Simulation summary

| Crystal | Space group | Case | Method | Remark | Result | measured |
|---|---|---|---|---|---|---|
| RbAu<sub>2</sub>Sb<sub>2</sub> | C2/m | - | r2SCAN+rVV10 | - | density ρ 9.04 g/cm3; energy relative to the most stable decomposition products 17 meV per atom; cohesive energy E<sub>c</sub> 3.11 eV/atom; electronic DOS g(E<sub>F</sub>) 0.31 per eV per atom | - |
| InSiTe<sub>3</sub> | R-3 | - | HSE06+D3 | - | calculated energy gap 1.18 eV | - |
| Mn<sub>5</sub>O<sub>8</sub> | C2/m | - | r2SCAN+U+rVV10 | - | formation energy from the elements -1.98 eV/atom | - |
| LiNbO3-type magnesium metastannate | - | - | DFT (r2SCAN) | - | total magnetic moment per atom 0.00 μB/atom | - |
| Ti5MnCo6 | Cmmm | - | DFT (r2SCAN) | - | compression modulus 163 GPa | - |
| Ca<sub>3</sub>Ga<sub>2</sub>Si<sub>3</sub>O<sub>12</sub> | Ia-3d | - | hybrid DFT (HSE06) | - | calculated energy gap 6.42 eV | - |
| alpha-SrSiO3 | C2/c | - | DFT (r2SCAN) | - | degree of elongation of the equilibrium particle shape 1.438; flatness of the crystal's equilibrium form 1.13; area fraction of the dominant facet family in the Wulff shape 27 %; weighted surface energy of the Wulff shape 0.85 J/m²; formation energy of a 5 nm nanoparticle -3.163 eV/atom | - |
| rhombohedral aluminum carbide | - | (0001) facet | DFT (r2SCAN) | on (0001), next to Al and C | activation barrier E<sub>a</sub> for dissociative adsorption of H<sub>2</sub>(g) calculated with the r2SCAN functional 0.794 eV; adsorption energy ΔE<sub>ads</sub> of H<sub>2</sub> dissociated into neighboring fragments, calculated with r2SCAN 0.30 eV; transition-state energy E<sub>TS</sub> for dissociative adsorption of H<sub>2</sub> (r²SCAN) 0.79 eV | - |
| KLiMgTe2 | P3m1 | - | the study of doping limits (r2SCAN, against HSE06's band edges) | - | E<sub>F</sub> − E<sub>V</sub> at the p-type doping limit 0.64 eV; n-type doping limit below the conduction band minimum 0.35 eV | - |
| CaZrGe<sub>2</sub>O<sub>7</sub> | C2 | - | the study of doping limits (r2SCAN, against HSE06's band edges) | - | n-type doping limit below the conduction band minimum 1.50 eV; E<sub>F</sub> − E<sub>V</sub> at the p-type doping limit 1.96 eV | - |
| Ba15FeP48 | P1 | - | r2SCANh | the magnetic order is undecided | maximum local magnetic moment 3.43 Bohr magnetons; magnetization 0.03 T | - |
| LaNiGa2 | Cmmm | - | DFT (r2SCAN) | - | cell volume per atom 19.7 Å3/atom | - |
| ordered TiGe<sub>1.5</sub>Si<sub>0.5</sub> | C222<sub>1</sub> | Fe at an interstitial site (Fe<sub>i</sub>) | DFT (r2SCAN) | - | interstitial iron binding energy -1.86 eV; ΔV<sub>rel</sub>(Fe_i) 18.4 Å^3; change in total cell magnetisation on addition of one iron atom 0.83 Bohr magnetons | - |
| Nb<sub>3</sub>Rh<sub>7</sub> | C2/m | - | r2SCAN+rVV10 | - | cell volume per atom 14.7 Å3/atom | - |
| Ag5In2 | Cccm | - | DFT (r2SCAN) | - | total magnetic moment per atom 0.00 μB/atom | - |
| MgAl2Se2S2 | R-3m | - | HSE06+D3 | - | cell volume per atom 21.5 Å3/atom | - |
| alpha-NaVO3 | C2/c | (110) surface, another cut | r2SCAN+rVV10 | - | E<sub>surf</sub> 0.52 J/m² | - |
| Y<sub>2</sub>CS | R-3m | - | the study of doping limits (r2SCAN+rVV10, against HSE06's band edges) | - | n-type doping limit below the conduction band minimum -1.37 eV; E<sub>F</sub> − E<sub>V</sub> at the p-type doping limit 0.50 eV; larger of the n-type and p-type doping limits 0.50 eV | - |
| ScHfTaO6 | P321 | - | DFT (r2SCAN) | - | formation energy from the elements -3.54 eV/atom | - |
| MnTi<sub>3</sub>Se<sub>6</sub> | R-3 | - | r2SCAN+rVV10 | - | maximum local magnetic moment 4.12 Bohr magnetons; magnetization 0.17 T; energy of the lowest non-ferromagnetic order relative to the ferromagnetic state 8 meV per magnetic atom | - |
| Sc<sub>3</sub>CuO | Cmcm | - | DFT (r2SCAN) | - | compression modulus 107 GPa | - |
| LaNiO6Te | C2 | - | DFT (r2SCAN) | the magnetic order is undecided | total magnetic moment per atom 0.11 μB/atom | - |
| Cd3ZnTe4 | I-42m | - | HSE06+D3 | - | calculated energy gap 1.83 eV | - |
| Nd<sub>6</sub>P<sub>4</sub>Te | Cmcm | - | DFT (r2SCAN) | - | cell volume per atom 28.0 Å3/atom | - |
| Nb15C8As | Cm | - | DFT (r2SCAN) | - | formation energy from the elements -0.47 eV/atom | - |
| Li<sub>2</sub>ReBr<sub>6</sub> | R-3 | (01-15) facet | r2SCAN+rVV10 | - | E<sub>surf</sub> 0.20 J/m² | - |
| titanium trisulfide | P2<sub>1</sub>/m | - | r2SCAN+rVV10 | - | density ρ 3.22 g/cm3; energy relative to the most stable decomposition products -24 meV per atom; cohesive energy E<sub>c</sub> 4.68 eV/atom | density = 3.22 g/cm³ (pycnometry) |
| CeIn2Bi | P4/mmm | (111) surface | DFT (r2SCAN) | - | E<sub>vac</sub> − E<sub>F</sub> 3.66 eV | - |
| Ho3Co4Ga4 | Immm | (100) surface | DFT (r2SCAN) | - | E<sub>vac</sub> − E<sub>F</sub> 3.47 eV | - |
| stillwellite-type barium borophosphate | - | - | hybrid DFT (HSE06) | - | calculated smallest direct gap 7.53 eV | - |
| Sc4GaTe3 | P2/c | - | DFT (r2SCAN) | - | cell volume per atom 24.7 Å3/atom | - |
| ThNi<sub>2</sub>Si<sub>2</sub> | I4/mmm | (102) facet, without spin polarization | DFT (r2SCAN) | - | E<sub>surf</sub> 1.70 J/m² | - |